## Gd2BeB2O7 in P-42_1m
r2SCAN results
ΔEf: -3.23 eV/atom

## InGaSbAs in P3m1
HSE06 results
calculated lowest direct bandgap: 0.45 eV
calculated SOC-corrected band gap: 0.24 eV

## CdGa2Se4 (cadmium gallium selenide) in Pc
r2SCAN+rVV10 results
density: 5.29 g cm⁻³
ΔE vs. competing phases: -14 meV per atom
cohesive energy: 3.33 eV/atom
measured: CdGa2Se4 (defect chalcopyrite, I-4): density = 5.32 g/cm³

## Cs2CuBi in Cmcm
r2SCAN+rVV10 results
cell volume per atom: 40.8 A^3/atom

## BaSr2ONF in Pnma
HSE06 results
calculated lowest direct bandgap: 2.57 eV
calculated SOC-corrected band gap: 2.56 eV
density: 5.15 g cm⁻³
ΔE vs. competing phases: 36 meV per atom

## schafarzikite-type CoAs2O4
r2SCAN+U results
magnetization M: 0.00 μB per atom

## Sr16PtTe15O64 in P2
r2SCAN results
remark: the magnetic order is undecided
magnetization M: 0.02 μB per atom

## Al3SbTe3 in Pc
r2SCAN+rVV10 results
ΔEf: -0.44 eV/atom